DFT results

formula & space group & functional & remark & result \\
\hline
barium iron tantalate & No. 225 & HSE06 & - & theoretical energy band gap 3.44 eV \\
La$_{2}$Sb & No. 139 & r²SCAN+rVV10 & the magnetic order is undecided & magnetization M 0.27 Bohr magnetons per atom \\